PET-OMat-S (machine-learned potential) gives PtNi6 (C2/m) a shear modulus (Hill average) of 87.38 GPa, a Young's modulus (Hill average) of 229.6 GPa, a Poisson's ratio (Hill average) of 0.314, a longitudinal speed of sound in a polycrystal of 5.364 km/s, a transverse speed of sound in a polycrystal of 2.793 km/s and an elastic Debye temperature of 411.2 K.

PET-MAD-S 1.6+D3(BJ) (machine-learned potential) gives BiSbBr6 (#5) a shear modulus (Hill average) of 7.08 GPa, a Young's modulus (Hill average) of 17.95 GPa, a highest zone-centre vibration of the computed cell of 182.9 cm⁻¹ and an energy of mixing from BiBr3 and SbBr3 in the C2/m structure of -1.145 meV/atom.

SevenNet-l3i5 (machine-learned potential) gives hexagonal WO3 (P6/mmm) a shear modulus (Hill average) of 101.3 GPa, a Young's modulus (Hill average) of 251.8 GPa, an elastic constant C11 of 338.2 GPa, an elastic constant C12 of 87.53 GPa, an elastic constant C13 of 23.09 GPa and an elastic constant C33 of 537.6 GPa.

GFN1-xTB (tight binding) predicts that Sn2Si3Ge5 (#5) has a shear modulus (Hill average) of 32.46 GPa and a Young's modulus (Hill average) of 85.01 GPa.

MACE-MPA-0 (machine-learned potential) predicts that MgNiF4 (#65) has a shear modulus (Hill average) of 49.01 GPa and a Young's modulus (Hill average) of 126.8 GPa.

EAM (force field) predicts that Fe8CoNi7 (#10) has a shear modulus (Hill average) of 51.41 GPa and a Young's modulus (Hill average) of 137.3 GPa.

PET-OMAD-S (machine-learned potential) gives Cd6Zn4S6TeSe3 (#1) a shear modulus (Hill average) of 20.73 GPa, a Young's modulus (Hill average) of 55.70 GPa, a highest zone-centre vibration of the computed cell of 306.0 cm⁻¹, an energy of mixing from Cd3Zn2S3Se2 and Cd3Zn2S3Te2 in the Cm structure of 0.633 meV/atom, a Poisson's ratio (Hill average) of 0.344 and a longitudinal speed of sound in a polycrystal of 4.115 km/s.

PBEsol gives Ga3AlO6 (#146) a shear modulus (Hill average) of 107.0 GPa, a Young's modulus (Hill average) of 277.1 GPa, an elastic constant C11 of 402.8 GPa, an elastic constant C12 of 172.9 GPa, an elastic constant C13 of 128.0 GPa and an elastic constant C33 of 369.6 GPa.

PET-OMat-S (machine-learned potential) gives ScZn2 (#141) a shear modulus (Hill average) of 22.44 GPa, a Young's modulus (Hill average) of 60.87 GPa, an elastic constant C11 of 111.2 GPa, an elastic constant C12 of 41.21 GPa, an elastic constant C13 of 65.96 GPa and an elastic constant C33 of 72.34 GPa.

SevenNet-l3i5 (machine-learned potential) predicts that Sr2CaMgC4O12 (#6) has a shear modulus (Hill average) of 24.51 GPa, a Young's modulus (Hill average) of 65.56 GPa, a highest zone-centre vibration of the computed cell of 1556 cm⁻¹, an energy of mixing from SrCaC2O6 and SrMgC2O6 in the Pmc21 structure of -6.818 meV/atom, a Poisson's ratio (Hill average) of 0.338 and a longitudinal speed of sound in a polycrystal of 5.524 km/s.

SevenNet-0 (machine-learned potential) predicts that BiScSb2Se2Te4 (Pm) has a shear modulus (Hill average) of 5.71 GPa, a Young's modulus (Hill average) of 14.86 GPa, a highest zone-centre vibration of the computed cell of 189.4 cm⁻¹ and an energy of mixing from BiSb3Se2Te4 and BiSc3Se2Te4 in the P1 structure of 3.900 meV/atom.

PET-OMAD-S (machine-learned potential) gives Ga2PAs (#5) a shear modulus (Hill average) of 40.59 GPa, a Young's modulus (Hill average) of 102.4 GPa, a Poisson's ratio (Hill average) of 0.261, a longitudinal speed of sound in a polycrystal of 5.133 km/s, a transverse speed of sound in a polycrystal of 2.918 km/s and an elastic Debye temperature of 348.1 K.

MACE-MPA-0+D3(BJ) (machine-learned potential) gives YBiSbO4Br (I4/mmm) a shear modulus (Hill average) of 44.32 GPa, a Young's modulus (Hill average) of 114.2 GPa, a highest zone-centre vibration of the computed cell of 547.6 cm⁻¹, an energy of mixing from YBi2O4Br and YSb2O4Br in the P4/mmm structure of -22.15 meV/atom, a Poisson's ratio (Hill average) of 0.288 and a longitudinal speed of sound in a polycrystal of 4.593 km/s.

PBEsol predicts that SnSi (#216) has a shear modulus (Hill average) of 38.23 GPa, a Young's modulus (Hill average) of 94.96 GPa, an energy of mixing from Si and Sn in the Fd-3m structure of 139.8 meV/atom, a Poisson's ratio (Hill average) of 0.242, a longitudinal speed of sound in a polycrystal of 4.985 km/s and a transverse speed of sound in a polycrystal of 2.909 km/s.

PET-OMat-S (machine-learned potential) gives InAuNiSn (#156) a shear modulus (Hill average) of 28.83 GPa, a Young's modulus (Hill average) of 77.77 GPa, an elastic constant C11 of 111.5 GPa, an elastic constant C12 of 75.06 GPa, an elastic constant C13 of 58.75 GPa and an elastic constant C33 of 168.7 GPa.

MACE-MPA-0 (machine-learned potential) gives Sn2GeSi (#12) a shear modulus (Hill average) of 21.27 GPa and a Young's modulus (Hill average) of 56.39 GPa.

PET-OMAD-S (machine-learned potential) gives Pb4SeS3 (#221) a shear modulus (Hill average) of 24.62 GPa, a Young's modulus (Hill average) of 63.99 GPa, an energy of mixing from PbSe and PbS in the Fm-3m structure of 8.498 meV/atom, a Poisson's ratio (Hill average) of 0.300, a longitudinal speed of sound in a polycrystal of 3.304 km/s and a transverse speed of sound in a polycrystal of 1.767 km/s.

PET-OMAD-S (machine-learned potential) predicts that GaAlAsSb (#160) has a shear modulus (Hill average) of 30.38 GPa, a Young's modulus (Hill average) of 76.83 GPa, an elastic constant C11 of 97.30 GPa, an elastic constant C12 of 31.48 GPa, an elastic constant C13 of 30.53 GPa and an elastic constant C33 of 109.8 GPa.

PBEsol gives B4AsN3 (P-43m) a shear modulus (Hill average) of 236.3 GPa, a Young's modulus (Hill average) of 548.2 GPa, an energy of mixing from BAs and BN in the F-43m structure of 673.1 meV/atom, a Poisson's ratio (Hill average) of 0.160, a Vickers hardness (empirical estimate) of 35.69 GPa and a longitudinal speed of sound in a polycrystal of 11.62 km/s.

SevenNet-l3i5 (machine-learned potential) predicts that NaLiTaNbO6 (#146) has a shear modulus (Hill average) of 47.20 GPa, a Young's modulus (Hill average) of 120.3 GPa, an elastic constant C11 of 164.4 GPa, an elastic constant C12 of 45.94 GPa, an elastic constant C13 of 49.89 GPa and an elastic constant C33 of 179.7 GPa.

SevenNet-l3i5 (machine-learned potential) gives HfZrSn2O8 (#2) a shear modulus (Hill average) of 83.90 GPa, a Young's modulus (Hill average) of 219.4 GPa, a highest zone-centre vibration of the computed cell of 739.5 cm⁻¹ and an energy of mixing from HfZr3O8 and HfSn3O8 in the C2/m structure of 15.38 meV/atom.

PBE gives Ga3Al3As3Bi2Sb (Cm) a shear modulus (Hill average) of 28.10 GPa, a Young's modulus (Hill average) of 71.15 GPa, a Poisson's ratio (Hill average) of 0.266, a longitudinal speed of sound in a polycrystal of 4.090 km/s, a transverse speed of sound in a polycrystal of 2.309 km/s and an elastic Debye temperature of 252.8 K.

PBE predicts that TaPO5 (#129) has a shear modulus (Hill average) of 66.11 GPa, a Young's modulus (Hill average) of 167.4 GPa, an elastic constant C11 of 335.3 GPa, an elastic constant C12 of 54.22 GPa, an elastic constant C13 of 65.30 GPa and an elastic constant C33 of 130.7 GPa.

PET-MAD-S 1.6 (machine-learned potential) predicts that Sn3PbF8 (#221) has a shear modulus (Hill average) of 21.78 GPa, a Young's modulus (Hill average) of 59.82 GPa, a highest zone-centre vibration of the computed cell of 327.9 cm⁻¹, a Poisson's ratio (Hill average) of 0.373, a longitudinal speed of sound in a polycrystal of 4.250 km/s and a transverse speed of sound in a polycrystal of 1.911 km/s.

LDA predicts that As3P (#166) has a shear modulus (Hill average) of 46.01 GPa, a Young's modulus (Hill average) of 111.2 GPa, an elastic constant C11 of 157.6 GPa, an elastic constant C12 of 48.31 GPa, an elastic constant C13 of 36.01 GPa and an elastic constant C33 of 67.97 GPa.

PET-OMAD-S (machine-learned potential) predicts that AgAuHgSiTe4 (#82) has a shear modulus (Hill average) of 14.14 GPa, a Young's modulus (Hill average) of 38.70 GPa, a highest zone-centre vibration of the computed cell of 329.7 cm⁻¹, an energy of mixing from Ag2HgSiTe4 and Au2HgSiTe4 in the I-42m structure of 1.346 meV/atom, a Poisson's ratio (Hill average) of 0.369 and a longitudinal speed of sound in a polycrystal of 3.102 km/s.

PET-OMat-S (machine-learned potential) predicts that Co2SbAsS2 (P21) has a shear modulus (Hill average) of 79.95 GPa, a Young's modulus (Hill average) of 197.3 GPa, a Poisson's ratio (Hill average) of 0.234, a longitudinal speed of sound in a polycrystal of 5.854 km/s, a transverse speed of sound in a polycrystal of 3.449 km/s and an elastic Debye temperature of 455.5 K.

rigid-ion Morse (force field) gives MgZn5O6 (#157) a shear modulus (Hill average) of 37.52 GPa, a Young's modulus (Hill average) of 103.6 GPa, a highest zone-centre vibration of the computed cell of 653.0 cm⁻¹, an energy of mixing from ZnO and MgO in the P63mc structure of -0.404 meV/atom, a Poisson's ratio (Hill average) of 0.381 and a longitudinal speed of sound in a polycrystal of 6.071 km/s.

CHGNet 0.3.0 (machine-learned potential) gives ScLaBiFeO6 (R3) (remark: not the ground state) a shear modulus (Hill average) of 45.15 GPa, a Young's modulus (Hill average) of 117.5 GPa, an elastic constant C11 of 200.6 GPa, an elastic constant C12 of 105.1 GPa, an elastic constant C13 of 64.55 GPa and an elastic constant C33 of 99.64 GPa.

PET-OMat-S (machine-learned potential) gives Sc5InN6 (#12) a shear modulus (Hill average) of 132.2 GPa and a Young's modulus (Hill average) of 320.3 GPa.

GFN1-xTB (tight binding) gives Ga2AlBAs4 (#6) a shear modulus (Hill average) of 36.00 GPa, a Young's modulus (Hill average) of 92.74 GPa and a highest zone-centre vibration of the computed cell of 543.4 cm⁻¹.

SevenNet-0+D3(BJ) (machine-learned potential) predicts that AlInGa2O6 (#146) has a shear modulus (Hill average) of 80.09 GPa, a Young's modulus (Hill average) of 211.0 GPa, a highest zone-centre vibration of the computed cell of 660.9 cm⁻¹, a Poisson's ratio (Hill average) of 0.317, a longitudinal speed of sound in a polycrystal of 6.986 km/s and a transverse speed of sound in a polycrystal of 3.614 km/s.